DFT results

compound & system & theory & remark & log10 of the uptake selectivity for Ru(0001) over SiO$_2$ (ratio of rates) at 150 °C \\
\hline
bare Ru(0001) versus amorphous SiO2 with 4.1 OH per nm² & initial uptake of (2,4-dimethylpentadienyl)(ethylcyclopentadienyl)ruthenium after the inhibitor butylphosphonic acid (100 Pa; a full layer wherever it stays), precursor at 10 Pa & transition-state theory on rev-vdW-DF2//r²SCAN+rVV10 (no better than guessing on published processes) & this method missed its lab check on sticking probabilities; first steps on ideal surfaces, not a film's selectivity; one patch of a glass that a learned potential made; the slab has a lower form; this approach missed its lab check on selectivity; uptake on Ru(0001) may be too low; uptake on SiO2 is rough & -66.8 \\